Simulation summary

r2SCAN+rVV10 run on t-HfO2 (100) slab in vacuum (P42/nmc, 8 cation layers), indexing cell 3.6 Å × 3.6 Å × 5.2 Å, HF uptake of 3 per 37 Å² per side (remark: not checked against measurements; it may have no barrier to the lower form; sensitive to the arrangement of H; only metastable) finished: absolute difference in E_vac between the top and bottom surfaces = 0.00 eV
PBEsol on r2SCAN+rVV10 geometries run on a free-standing (110) film of 8 cation layers cut from polar orthorhombic (Pca21) ZrO2, polar axis c, with 1 HF taken up on each face per 37 Å² cell (remark: not checked against measurements; sensitive to the arrangement of H) finished: absolute difference in E_vac between the top and bottom surfaces = 0.00 eV
r2SCAN on r2SCAN+rVV10 geometries run on isolated slab with 5 metal-atom layers built from bulk P21/c Hf0.5Zr0.5O2 in the (-111) orientation, layered Hf/Zr ordering, 1 adsorbed H2O per face, 44 Å² surface cell (remark: not checked against measurements; sensitive to the arrangement of H) finished: absolute difference in E_vac between the top and bottom surfaces = 0.57 eV